Simulation summary

Ta3VO10 in No. 6 / PBEsol / cell volume per atom 11.7 A^3/atom
Sr3Ti2SnO9 in No. 123, +2.4% uniaxial strain along [100], other dimensions held / rigid-ion Morse (force field) / strain energy E_s 5.494 meV atom⁻¹ / uniaxial stress (tension positive) 5.607 GPa
KCr3O8 in No. 12, +1% uniaxial strain along [001] / PBE (remark: doubtful) / harmonic mean of the directional hole effective masses 2.571 m_0
TaNbCN in No. 8, +1.2% uniaxial strain along [100] / r2SCAN / near-Fermi-level density of states (DOS, window half-width ≈ 0.2 eV) 0.520 states/eV per atom / average band velocity magnitude at E_F 3.410 10⁵ m/s